crystal & space group & method & result \\
\hline
Fe11 Ga13 O32 & P-1 & r2SCAN+U & average Bader charge of Fe 1.60 e; average Bader charge of Ga 1.95 e; average Bader charge of O -1.34 e \\
Al4 Si1 Sr2 Zn3 & P-4m2 & r2SCAN & partial DOS of Sr 4d states at EF per eV and Sr atom 0.33; partial DOS of Zn 3d states at EF per eV and Zn atom 0.010; partial DOS of Al 3p states at EF per eV and Al atom 0.32; partial DOS of Si 3p states at EF per eV and Si atom 0.18 \\